Simulation summary

According to r2SCAN, AgCu₂TeSe (P2₁/m) has a N(E_F) including spin-orbit coupling of 0.39 per eV per atom.

According to r2SCAN, Ca2Pd2Al (Fdd2) has a bare intraband plasma frequency ħω_p of 2.67 eV, a minimum unscreened plasma energy over polarizations of 1.86 eV, an energy of the lowest plasmon mode of 9.23 eV, a plasmonic FOM (−Re ε/Im ε) at 633 nm of 1.1, a solar absorptivity of the opaque material of 34 % and a T_vis of a 10 nm film of 43 %.

At the r2SCAN level, ZrRhIrIn (I-4m2) shows a 450 nm reflectance of 47 %, a 550 nm reflectance of 50 %, a 633 nm reflectance of 49 % and a 650 nm reflectance of 50 %.

According to r2SCAN, BaAg₆Ga₂ (P4/mmm) has a 4p-projected electron count per Ga site in the occupied bands of 2.7 and a mean energy of the filled gallium 4p states measured from the Fermi level of -2.36 eV.

According to r2SCAN, Tl₂Ti₂O₅ (C2/m) has an electron effective mass of 0.56 m_0.

According to r2SCAN+rVV10 shifted to the HSE06 gap, KCuAu2S2 (C2/m) has a long-wavelength index of refraction of 2.50, an electronic dielectric constant of 6.27, a refractive index at 589 nm of 2.79, a long-wavelength Δn of 0.353, a birefringence at a wavelength of 589 nm of 0.552 and a photon energy hν at the 1 per micron onset of direct absorption of 2.43 eV.

According to r2SCAN, CuNi₃Sn₂S₈ (Imm2) has a bare plasma frequency ω_pl of 1.35 eV, an rms electron group velocity at E_F of 1.69 ×10⁵ m/s, a figure of merit ρ_0λ of 49.3 ×10⁻¹⁶ Ω m², a smallest principal plasma frequency of 1.08 eV, a maximum Drude plasma frequency of 1.72 eV and a figure of merit ρλ along the optimal transport axis of 32.4 ×10⁻¹⁶ Ω m².

At the r2SCAN level, K₃VO₂(SO₄)₂ (P2₁) shows a ΔE_f of -2.06 eV/atom.

According to r2SCAN, Mg₂RhIn (P4/mmm) has a V_zz at the In nucleus of 1.41 ×10²¹ V/m², an indium electric field gradient (EFG) asymmetry parameter of 0.00, an In NQCC (absolute value) of 26.2 MHz and a position of the highest-frequency peak in the indium NQR spectrum of 4.37 MHz.

According to r2SCAN+rVV10, bismuthyl iodate (BiO(IO₃)) (Pca2₁) has an I NQCC (absolute value) of 947 MHz and a position of the highest-frequency peak in the iodine NQR spectrum of 284 MHz.

According to r2SCAN, ThAu₂Al₂ (P4/nmm) has an interband ε_2 averaged over 800–2500 nm of 27.

According to r2SCAN, SrPtGe₂Si (I4mm) has a 5d-projected electron count per Pt site in the occupied bands of 9.0, a mean energy of the filled platinum 5d states measured from the Fermi level of -4.15 eV, a 4s-projected electron count per Ge site in the occupied bands of 1.6, a mean energy of the filled germanium 4s states measured from the Fermi level of -8.46 eV, a 4p-projected electron count per Ge site in the occupied bands of 2.8 and a mean energy of the filled germanium 4p states measured from the Fermi level of -3.65 eV.